DFT results

Compound; Space group; Case; Method; Remark; Result
ZnKSb; P-6m2, #187; (11-20) face, 11.2 Å thick film; PET-OMat-S (machine-learned potential); -; surface energy σ 0.3 J/m2
TaAlB; Cmcm; (100) surface, 6.6 Å film; GGA-PBEsol; -; surface energy σ 3.0 J/m2
In3Y4Mg; I4/mmm, #139; -; GGA-PBEsol; -; average volume per atom 26 Å³ per atom
Ga3CuAu4La2; P-4m2, #115; -; r2SCAN meta-GGA; -; formation enthalpy -0.7 eV per atom
Hf3Zn2; P4/mmm; (110) surface, 9.1 Å film; r2SCAN meta-GGA; -; WF 4.3 eV
HfPd3Al2; P-3m1; Au substituting for Pd (next to 7 Al, 1 Hf and 6 Pd), 1 in 18; r2SCAN+SOC; -; electronic density of states near the Fermi level (within about 0.4 eV) 0.429 states/eV per atom
Ga2Pt2Ca; P4/nmm, #129; (100) face, 6.1 Å thick film; r2SCAN+rVV10; -; surface energy σ 1.3 J/m2
Cu3Ir4O12; Im-3, #204; Ir_i[0] center, supercell of 38 atoms; r2SCAN meta-GGA; -; displacement d_max of the most displaced host atom 0.446 Å
PdZrSi; Pnma, #62; Ti_Zr center, 1 out of 8; r2SCAN meta-GGA; -; substitutional energy 0.7 eV
Cu2InAl3; Fmm2, #42; -; r2SCAN meta-GGA; -; average volume per atom 16 Å³ per atom
PbCd3Se2Te2; Cm; Sb substituting for Se (4-fold site), 1 in 8; N12; doubtful: it includes the strain energy of another functional's geometry; substitutional energy 1.6 eV
In2Sc4O; I4/mmm, #139; Sc_In[0] center, 35-atom cell, chemical potentials of the pure elements; r2SCAN+D3(BJ); -; formation enthalpy 3.0 eV
Ga5InP6; P2, #3; In_Ga[0] center (site 2 of 3), 24-atom cell, chemical potentials of the pure elements; MS2; doubtful: it includes the strain energy of another functional's geometry; formation enthalpy 0.5 eV
Cu4Sc3Si4; C2/m, #12; V_Cu[0] center, supercell of 33 atoms; GGA-PBEsol; -; electronic density of states near the Fermi level (within about 0.4 eV) 0.319 states/eV per atom
Pd2CoTi3; P4/mmm, #123; (101) face, 10.8 Å thick film; SOGGA; doubtful: it includes the strain energy of another functional's geometry; surface energy σ 2.5 J/m2
Al2AgCo; P-3m1, #164; In_Al center, 1 out of 18; r2SCAN meta-GGA; -; "electronic density of states near the Fermi level (within about 0.4 eV) 0.349 states/eV per atom; spin polarization P close to the Fermi level -21.41 %; total spin magnetic moment of the cell 10.14 Bohr magnetons; largest atomic spin magnetic moment 1.342 Bohr magnetons"
Nb2NaKS6; Cm, #8; -; GGA-PBEsol; -; mean Nb–neighbor distance (5 nearest neighbors) 2.367 Å
CeSi2; I41/amd, #141; (110) face, 10.0 Å thick film; MACE-MPA-0 (machine-learned potential); -; surface energy σ 1.0 J/m2
Sn2Pd9Hf; P4/mmm, #123; Al_Sn center, 1 out of 4; MACE-MPA-0 (machine-learned potential); -; substitutional energy -0.4 eV
Ni4Co3Fe; R3m, #160; -; PET-OMat-S (machine-learned potential); -; formation enthalpy 0.0 eV per atom
In2Mg; P-62m, #189; (10-10) face, 19.4 Å thick film; DFT-LDA; -; WF 3.7 eV
W2Nb2Ge3Si5; Pmm2, #25; Bi_Ge center (site 2 of 3), 1 out of 6; GAM; -; substitutional energy 3.5 eV
NbTa4Ti3C4; P3m1, #156; Zr_Nb center, 1 out of 4; r2SCAN meta-GGA; -; electronic density of states near the Fermi level (within about 0.4 eV) 0.626 states/eV per atom
Y4P4Te3Se; Cm, #8; -; GGA-PBEsol; -; average volume per atom 22 Å³ per atom
Sc8Se; P-62m, #189; V_Sc[0] center (12-fold site), supercell of 27 atoms; HSE06 hybrid DFT; -; electronic density of states near the Fermi level (within about 0.4 eV) 0.685 states/eV per atom
Al2Ag2S3Te; C2, #5; -; r2SCAN meta-GGA; -; "Hill shear modulus 18.79 GPa; VRH Young's modulus 51.07 GPa; Poisson's ratio (Voigt–Reuss–Hill average) 0.359; aggregate compressional wave velocity V_P 4.407 km/s; S-wave velocity of the polycrystalline material 2.066 km/s; Debye temperature from elastic constants 242.5 K"
Al4Fe3; I4/mmm, #139; (100) face, 5.9 Å thick film; GGA-PBEsol; -; WF 4.1 eV
stibnite Sb2S3; -; ultrathin sheet, N = 2 layers; rev-vdW-DF2; -; ionization energy 5.6 eV
Cs2TlAs; P21/m; Hg substituting for Tl, 25% Hg; r2SCAN meta-GGA; doubtful: the moment doesn't fit the electron count, so bands are partly filled on this k-mesh; "total spin magnetic moment of the cell 0.595 Bohr magnetons; largest atomic spin magnetic moment 0.049 Bohr magnetons"
CoTeS2; R-3m; -; MACE-MPA-0 (machine-learned potential); -; "Hill shear modulus 10.66 GPa; VRH Young's modulus 30.34 GPa; elastic stiffness constant C11 92.42 GPa; elastic stiffness constant C12 62.70 GPa; elastic stiffness constant C13 29.30 GPa; elastic stiffness constant C33 172.6 GPa"
BaMgS2; -; (001) film, about 9 Å thick (on the ordered crystal's own axes), with Pb for the outermost Ba; WC; -; electron affinity (EA) 3.8 eV
Hf2Al; P63/mmc; -; PET-OMAD-S (machine-learned potential); -; "elastic stiffness constant C44 56.26 GPa; maximum phonon frequency at Γ (simulation cell) 306.1 1/cm; Poisson's ratio (Voigt–Reuss–Hill average) 0.269; aggregate compressional wave velocity V_P 4.151 km/s; S-wave velocity of the polycrystalline material 2.333 km/s; Debye temperature from elastic constants 287.7 K"